Computed values

According to SevenNet-0+D3(BJ) (machine-learned potential), As2 Sb2 Se1 Te5 (space group R3m) has a formation energy of -0.12 eV/atom.
According to r2SCAN, H6 Na3 O7 V1 (space group R3) (remark: doubtful: it includes the strain energy of another functional's geometry) has a formation energy of -1.69 eV/atom.
At the PBE+D3(BJ) level, S7 Te1 V2 W2 (space group P3m1) shows a formation energy of -0.85 eV/atom.
According to LDA, Cu2 Se4 Si1 Zn1 (space group P3̄m1) (remark: doubtful: it includes the strain energy of another functional's geometry) has a formation energy of -0.01 eV/atom.
According to r2SCAN, O4 Si1 Ti1 (space group Cmmm) (remark: doubtful: it includes the strain energy of another functional's geometry) has a formation energy of -3.06 eV/atom.
According to AM05, the titanium nitride TiN (space group P6₃/mmc) (remark: doubtful: it includes the strain energy of another functional's geometry) has a formation energy of -1.76 eV/atom. When TiN (face-centred cubic, Fm-3m) is measured, the formation enthalpy is -80.5 kcal/mol.
At the MACE-MPA-0 (machine-learned potential) level, S1 Se1 Sn1 (space group P3̄m1) (remark: doubtful: it includes the strain energy of another functional's geometry) shows a formation energy of -0.09 eV/atom.
At the PBEsol level, NbCu intermetallic (space group R3̄m) shows a formation energy of 0.26 eV/atom.
According to LDA, Al1 Ga3 N2 P2 (space group Cmm2) (remark: doubtful: it includes the strain energy of another functional's geometry) has a formation energy of -0.49 eV/atom.
According to PBE+U, GdLaCo10 (space group Pmmm) has a formation energy of -0.05 eV/atom.
At the r2SCAN level, Hg7 Mg1 S6 Se2 (space group P3m1) (remark: doubtful) shows a formation energy of -0.38 eV/atom.
At the r2SCAN level, C1 N4 Ta1 W4 (space group P6̄m2) (remark: doubtful: it includes the strain energy of another functional's geometry) shows a formation energy of -0.45 eV/atom.
According to SCAN, the lanthanum lutetium fluoride LaLuF₆ (space group P2/m) has a formation energy of -4.40 eV/atom.
According to r2SCAN, ZrVS4 (space group Pc) (spins ferromagnetic) (remark: doubtful: it includes the strain energy of another functional's geometry) has a formation energy of -1.20 eV/atom.
At the SevenNet-l3i5 (machine-learned potential) level, the strontium hafnium ruthenium oxide Sr₂HfRuO₆ (space group P4/mmm) shows a formation energy of -2.55 eV/atom.
At the SevenNet-0+D3(BJ) (machine-learned potential) level, Bi1 Cu2 O4 Sb1 (space group P2₁/m) shows a formation energy of -0.80 eV/atom.
According to PBEsol, C1 Mo3 N1 Ta1 (space group Cm) has a formation energy of -0.36 eV/atom.
According to AM05, the lithium lanthanum cadmium phosphide LiLaCdP₂ (space group Pmmm) has a formation energy of -0.79 eV/atom.
At the PBE level, the indium gallium phosphide In₄GaP₅ (space group Imm2) (remark: doubtful: it includes the strain energy of another functional's geometry) shows a formation energy of -0.27 eV/atom.
At the r2SCAN level, CuZnInSb2 (space group Pmmm) (remark: doubtful: it includes the strain energy of another functional's geometry) shows a formation energy of 0.20 eV/atom.
According to PBE, SnGeSi2O8 (space group Immm) (remark: doubtful: it includes the strain energy of another functional's geometry) has a formation energy of -1.97 eV/atom.
At the PBE+U level, orthorhombic GdMnO₃ shows a formation energy of -2.98 eV/atom.
At the SevenNet-l3i5 (machine-learned potential) level, the lanthanum zinc tin oxide La₂ZnSnO₆ (space group P4/mmm) shows a formation energy of -2.35 eV/atom.
According to PBEsol, C1 Ge5 Si2 (space group P3m1) has a formation energy of 0.30 eV/atom.
At the MACE-MPA-0 (machine-learned potential) level, Ge1 Hg1 Li4 O4 (space group C2/m) shows a formation energy of -1.42 eV/atom.
According to LDA, Br1 Sb1 Sn1 (space group P3m1) has a formation energy of -0.26 eV/atom.
According to LDA, RhMn intermetallic (space group P4/mmm) (remark: not the ground state) has a formation energy of -0.02 eV/atom.
At the PBEsol level, the titanium niobium sulfide TiNbS₄ (space group P2₁/c) shows a formation energy of -1.10 eV/atom.
At the PW91 level, the tantalum niobium nitride TaNb₃N₄ (space group P3m1) (remark: doubtful: it includes the strain energy of another functional's geometry) shows a formation energy of -1.19 eV/atom.
According to PET-OMat-S (machine-learned potential), B2 TmZn has a formation energy of -0.36 eV/atom.
At the PET-MAD-S 1.6 (machine-learned potential) level, Al2 B1 N4 Sc1 (space group P3m1) shows a formation energy of -1.25 eV/atom.
At the MACE-MPA-0 (machine-learned potential) level, Nb1 O8 Si1 Zr2 (space group P4̄m2) shows a formation energy of -2.83 eV/atom.